Pca2₁ HfO<sub>2</sub> with 6.25% La on cation sites, compensated by vacancies on 1.56% of O sites, in-plane lattice fixed to the polar phase's (001) plane at +1% biaxial strain, most stable orientation of this phase, one Hf<sub>30</sub>La<sub>2</sub>O<sub>63</sub> special quasirandom structure
functional: DFT-r2SCAN
remark: not checked against measurements
smallest pseudocubic lattice constant: 5.040 Å
pseudocubic lattice parameter b<sub>pc</sub>, with a<sub>pc</sub> ≤ b<sub>pc</sub> ≤ c<sub>pc</sub>: 5.107 Å
long-axis lattice parameter of the pseudocubic cell: 5.334 Å

InGaZnO<sub>4</sub> in the amorphous phase, O atom (bonded to 2 In and 2 Zn; 1.89 Å from the defect) at an O vacancy (charge +2; the missing O was bonded to 1 In, 1 Ga and 2 Zn; nearest metals Zn at 1.9 Å, Ga at 2.0 Å, Zn at 2.4 Å, In at 2.5 Å and Ga at 3.2 Å)
functional: DFT-r2SCAN
remark: not checked against measurements; a learned potential made the glass; without the cell's charged background, about 0.2 eV higher per unit of positive charge; with the core hole its sign may differ
initial-state contribution to the O 1s binding energy shift from the average over O atoms in the defect-free film: 0.29 eV
defect-induced initial-state shift in the O 1s binding energy of the same atom: 0.53 eV

HfZrO4 [Pc], Fe on Hf's site, net spin 5 μB at charge +1 and 6 μB at charge 0
functional: DD-r2SCAN + one-dimensional multiphonon theory with HSE06 coupling
remark: the same atoms are lower as another defect; the spin is unsure; the host also self-traps holes; such values missed their lab check badly, and real capture can be far faster
hole-capture cross section of the 0 charge state at 300 K, direct multiphonon process: 2.1e-15 cm²

3C-SiC(001)-2×1 with H on all other surface sites, reaction B(CH3)3(g) → B(CH3)2* + CH3* (dissociative adsorption) at the two atoms of one dimer (bare Si and bare Si), surface cell area 1.52 nm²
functional: rev-vdW-DF2//r2SCAN+rVV10
remark: r2SCAN+rVV10 missed its lab check on barriers; a lower path may exist
transition-state energy relative to the adsorbed state: 0.14 eV
energy of the transition state above the separated reactants: -0.38 eV
E<sub>a</sub>,rev (from an intermediate): 2.02 eV
overall reaction barrier, maximum energy rise from any state to a subsequent state: 0.14 eV

amorphous GeO2, one N2 molecule, at one cell's bottleneck, in a ring of 8 Ge and 8 O atoms, centred 2.1 Å from the nearest atom of the undisturbed glass, closest contact N to O 2.56 Å
functional: transition-state theory on r2SCAN+rVV10
remark: not checked against measurements; a learned potential made the glass; the top is approximate, as no saddle converged; uncertain by an order of magnitude or more; a real film may be far more permeable
log₁₀[P/(mol m⁻¹ s⁻¹ Pa⁻¹)] (that cell, dilute gas, 25 °C): -27.0
log₁₀[P/(mol m⁻¹ s⁻¹ Pa⁻¹)] (that cell, dilute gas, 200 °C): -22.6
log₁₀[P/(mol m⁻¹ s⁻¹ Pa⁻¹)] (that cell, dilute gas, 400 °C): -20.3

gaseous CF3CO, name: trifluoroacetyl radical
functional: binary-encounter-Bethe (BEB) theory on G0W0 levels//ωB97X-D3(BJ)
remark: not checked against measurements
total ionization cross section at an incident electron energy of 12 eV: 0.0771 Å²
total ionization cross section at an incident electron energy of 15 eV: 0.206 Å²
total ionization cross section at an incident electron energy of 20 eV: 1.02 Å²
total ionization cross section at an incident electron energy of 30 eV: 3.31 Å²
total ionization cross section at an incident electron energy of 50 eV: 6.00 Å²
total ionization cross section at an incident electron energy of 70 eV: 7.16 Å²

a Si vacancy near the interface of Si4O5N2 on Si(001), 1.0 Å into the Si from interface 1
functional: DFT-r2SCAN
remark: one site in one model; the same calculation in HSE06 missed its lab check
trap energy E<sub>T</sub> − E<sub>V</sub> for the +1/0 transition, referenced to the Si valence band: 0.17 eV

Al<sub>7</sub>BN<sub>8</sub> [Cm], argon in an interstitial position, atomically ordered alloy
functional: G0W0@r2SCAN + r2SCAN relaxation energies
remark: the carriers may be the host's own; a lower state may be missing; the host's gap may be too narrow; not converged with the cell's size; not checked against measurements
E(0/−) - E<sub>VBM</sub>: 4.33 eV
E(−/2−) - E<sub>VBM</sub>: 4.37 eV